When a Pd dopant on a Sc site in ordered Sc0.125Al0.875N (space group No. 8) (ordered phase of the alloy) is calculated with DFT-r2SCAN, the palladium Bader net charge at a total defect charge of -3 is -0.32 e.
When interstitial Pd in MgZn3Se4 (space group P-43m) (an ordered alloy) is calculated with DFT-r2SCAN, the palladium Bader net charge at a total defect charge of +1 is 0.07 e and the palladium Bader net charge at a total defect charge of 0 is -0.32 e.